{"formula": "aqueous conversion of [Co(NH3)5(H2O)]²⁺ (octahedral, quartet) to [Co(NH3)5(H2O)]²⁺ (octahedral, doublet)", "xc": "r2SCAN-D4/SMD//B3LYP-D4 with no outer waters", "remark": "not checked against measurements", "standard Gibbs free energy change at 25 °C [kJ/mol]": 14.9}
{"formula": "aqueous conversion of [Pb(H2O)6]²⁺ (distorted pentagonal pyramidal, singlet) to [Pb(H2O)4]²⁺ (seesaw, singlet)", "case": "water gained or lost referenced to the liquid", "xc": "LC-ωPBE-D3(BJ)/SMD//B3LYP-D4 with no outer waters", "remark": "not checked against measurements", "standard Gibbs free energy change at 25 °C [kJ/mol]": -10.1}
{"formula": "aqueous conversion of [VO2(H2PO4)(H2O)3] (octahedral, singlet, ligand bound by 1 phosphoryl O, protonated at phosphoryl O ×2) to [VO2(H2PO4)(H2O)2] (trigonal bipyramidal, singlet, ligand bound by 1 phosphoryl O, protonated at phosphoryl O ×2)", "case": "balanced by liquid water; ligand, in any protonation state: phosphate", "xc": "ωB97M-V/SMD//B3LYP-D4 with 12 explicit outer waters and a learned potential's vibrations", "remark": "not checked against measurements; unsure by about 10 kJ/mol", "standard Gibbs free energy change at 25 °C [kJ/mol]": 9.0}
{"formula": "aqueous conversion of [Cu(C3H4N2)(OH)(H2O)3]⁺ (square pyramidal, doublet, ligand bound by 1 ring N, protonated at ring N) to [Cu(C3H4N2)(OH)(H2O)4]⁺ (octahedral, doublet, ligand bound by 1 ring N, protonated at ring N)", "case": "balanced by liquid water; ligand, in any protonation state: imidazole", "xc": "ωB97M-V/SMD//B3LYP-D4 with no outer waters", "remark": "not checked against measurements", "standard Gibbs free energy change at 25 °C [kJ/mol]": 4.5}